Calculated properties

r2SCAN+rVV10 predicts that the etch step (*Si)SiCl3 → *SiCl + SiCl2(g) (SiCl2 leaving) on Si(111) with one H bonded to every outermost Si atom (cell area 1.15 nm²) has a bond distance of the new Si–Cl bond in the final state of 2.09 Å.